Calculated properties

AuSnAs (C2), (100) surface, 13.3 Å film by HSE06 (remark: doubtful: it includes the strain energy of another functional's geometry) => surface energy 0.53 J/m2
Cu2ZrSi2 (I4/mmm, tetragonal) by PBEsol => lowest optical phonon at the zone centre (negative if imaginary) 150.8 cm⁻¹
ZrCuNaTe3 (Pnma, orthorhombic), substitutional Se impurity at the Te site (Se_Te) (next to 2 Na and 3 Zr), 1 of 24 replaced by r²SCANh => calculated widest gap near the Fermi level 0.653 eV, calculated gap between filled and empty levels 0.653 eV
AlIn2Sc3N6 (P-3m1, trigonal), neutral Al-on-Sc antisite (Al_Sc) (site 1 of 2), 36-atom cell, μ_i = μ_i(pure element) by r2SCAN => formation energy 2.11 eV
Ti5Sb3 (I4/mcm, tetragonal), (101) surface, 4.8 Å slab by PET-OMat-S (machine-learned potential) => surface energy 0.83 J/m2
Pt2SnSe6 (P-31m, trigonal) by rev-vdW-DF2 => volume 23.9 Å³/atom
PtCa2Ge2 (C2/m, monoclinic), neutral Ge-on-Pt antisite (Ge_Pt), cell size N_atoms = 30 by r2SCAN => mean outward shift of the defect site's first shell of neighbours 0.047 Å, largest shift of a host atom 0.084 Å
PtB (P-3m1), (11-20) surface, 9.2 Å film by HISS+SOC => density of states within about 0.2 eV of the Fermi level 0.169 states/eV per atom
NiAs-type SnCu (P63/mmc), In substituting for Sn, 25% In by HISS => density of states within about 0.4 eV of the Fermi level 0.245 states/eV per atom
LaPtPdIn (P-6m2), Ag substituting for Pt, 1 in 8 by HISS => density of states within about 0.4 eV of the Fermi level 0.390 states/eV per atom
Co3NiCu3 (I4mm), (100) surface, 5.0 Å film by PBEsol => mean distance to the nearest neighbour 2.371 Å, distance between the film's outermost nuclei 3.980 Å, shortest distance between two atoms 2.231 Å
Ni3Pt2Co (Cm, monoclinic), (010) surface, 5.3 Å slab by HSE06 (remark: doubtful: the cells may differ in a second way, such as a distortion that only some of them made, so their differences needn't come from the stated change) => net magnetic moment 1.04 μB/atom
Zn2RhIr2Y3Mg (Amm2, orthorhombic), (010) surface, 6.2 Å slab by PBEsol => work function 3.24 eV
Pd3Ti2 (C2/m, monoclinic), substitutional In impurity at the Ti site (In_Ti), 1 of 12 replaced by r2SCAN => lattice constant a 4.645 Å, lattice constant b 14.42 Å, lattice constant c 4.648 Å, mean distance from the doped site to its 12 nearest neighbours 2.943 Å, change in volume per atom 1.026 %
CoFe2Mn2 (I4/mmm, tetragonal), substitutional Re impurity at the Mn site (Re_Mn), 1 of 10 replaced by PBEsol => substitution energy -0.01 eV
YClBr2 (C2/m, monoclinic) by rev-vdW-DF2 => bulk modulus 11 GPa